DFT results

Formula	Case	Theory	Remark	Unpaired-spin count for q = +2	Unpaired-spin count for q = +1	Unpaired-spin count for q = 0	Pt local moment for q = +1 (PAW sphere) [μ_B]
ZB InP	Pt interstitial (Ptᵢ)	r2SCAN+rVV10	the spin is unsure; a lower state may be missing	0.0	1	0.0	0.22